First-principles data

HSE06 on r2SCAN geometries predicts that an In atom (bonded to 5 O at 2.06 to 2.25 Å) in low-density amorphous structure of InGaZnO<sub>4</sub> at 5.53 grams per cubic centimetre (sample 1, generated by quenching, no defect introduced) (remark: such values missed their lab check, which had only other elements; a learned potential made the glass) has a ¹¹⁵In NQCC (C_Q) of 289 MHz. HSE06 on r2SCAN geometries predicts that an In atom (bonded to 6 O at 2.07 to 2.54 Å) in In-Ga-Zn oxide (amorphous, 2:1:1 metal atomic ratio) (sample 3, generated by quenching, no defect introduced) (remark: such values missed their lab check, which had only other elements; a learned potential made the glass) has a ¹¹⁵In NQCC (C_Q) of -318 MHz. HSE06 on r2SCAN geometries predicts that an In atom (bonded to 5 O; 2.99 Å from the defect) at interstitial H (charge -1; as a hydroxyl; nearest metals In at 2.3 Å, In at 2.6 Å, In at 2.7 Å, In at 2.8 Å and In at 3.0 Å) in am-In<sub>2</sub>O<sub>3</sub> (remark: such values missed their lab check, which had only other elements; a learned potential made the glass; it may ionize in a larger cell; metals trap two of the electrons, and in HSE06 such forms are almost never as stable as charge +1; includes a lasting rearrangement of the glass) has a ¹¹⁵In NQCC (C_Q) of 198 MHz. HSE06 on r2SCAN geometries predicts that an In atom (bonded to 5 O; to 6 O without the defect; 2.47 Å from the defect) at an O vacancy (charge +2; the missing O was bonded to 2 In and 1 Zn; nearest metals Zn at 2.0 Å, In at 2.4 Å, In at 2.5 Å, In at 3.4 Å and In at 3.5 Å) in In-Ga-Zn oxide (amorphous, 5:1:3 metal atomic ratio) (remark: such values missed their lab check, which had only other elements; a learned potential made the glass) has a ¹¹⁵In NQCC (C_Q) of 316 MHz. r²SCAN predicts that an In atom (bonded to 5 O; 2.48 Å from the defect) at interstitial H (charge -1; as H on metal; nearest metals In at 1.8 Å, In at 2.5 Å, In at 2.9 Å, Zn at 3.3 Å and Zn at 3.5 Å) in In-Ga-Zn oxide (amorphous, 4:1:1 metal atomic ratio) (remark: such values missed their lab check, which had only other elements; a learned potential made the glass; usually not the lowest form at this charge; includes a lasting rearrangement of the glass) has a ¹¹⁵In NQCC (C_Q) of 337 MHz and an electric field gradient asymmetry parameter of 0.33. LAK on r2SCAN geometries predicts that an In atom (bonded to 6 O; 2.29 Å from the defect) at an O vacancy (charge +2; the missing O was bonded to 2 In and 1 Zn; nearest metals Zn at 2.0 Å, In at 2.3 Å, In at 2.6 Å, Ga at 3.2 Å and Zn at 3.3 Å) in amorphous In-Ga-Zn oxide (In:Ga:Zn = 3:1:2) (remark: such values missed their lab check, which had only other elements; a learned potential made the glass; the sign means little, as η is near 1) has a ¹¹⁵In NQCC (C_Q) of 167 MHz. LAK on r2SCAN geometries predicts that an In atom (bonded to 4 O; 3.79 Å from the defect) at interstitial H (charge -1; as a hydroxyl; nearest metals In at 2.6 Å, In at 2.6 Å, In at 3.2 Å, Ga at 3.3 Å and Zn at 3.7 Å) in In-Ga-Zn oxide (amorphous, 3:1:1 metal atomic ratio) (remark: such values missed their lab check, which had only other elements; a learned potential made the glass; metals trap two of the electrons, and in HSE06 such forms are almost never as stable as charge +1) has a ¹¹⁵In NQCC (C_Q) of 197 MHz. r²SCAN gives an In atom (bonded to 6 O; 2.74 Å from the defect) at interstitial H (charge +1; as a hydroxyl; nearest metals Ga at 2.5 Å, In at 2.7 Å, Ga at 2.9 Å, Ga at 3.2 Å and In at 3.2 Å) in In-Ga-O in the amorphous phase (In:Ga at. ratio 3:1) (remark: such values missed their lab check, which had only other elements; a learned potential made the glass) a ¹¹⁵In NQCC (C_Q) of -171 MHz and an electric field gradient asymmetry parameter of 0.54. LAK on r2SCAN geometries gives an In atom (bonded to 6 O at 2.13 to 2.26 Å) in In-Ga-Zn oxide (amorphous, 3:2:1 metal atomic ratio) (sample 2, generated by quenching, no defect introduced) (remark: such values missed their lab check, which had only other elements; a learned potential made the glass) a ¹¹⁵In NQCC (C_Q) of -64 MHz. r2SCAN with semicore states gives an In atom (bonded to 5 O at 2.06 to 2.30 Å) in In-Ga-Zn oxide (amorphous, 4:2:3 metal atomic ratio) (sample 6, generated by quenching, no defect introduced) (remark: such values missed their lab check, which had only other elements; a learned potential made the glass) a ¹¹⁵In NQCC (C_Q) of 453 MHz. r2SCAN with semicore states gives an In atom (bonded to 5 O at 2.02 to 2.37 Å) in In-Ga-Zn oxide (amorphous, 10:1:1 metal atomic ratio) (sample 3, generated by quenching, no defect introduced) (remark: such values missed their lab check, which had only other elements; a learned potential made the glass) a ¹¹⁵In NQCC (C_Q) of -361 MHz.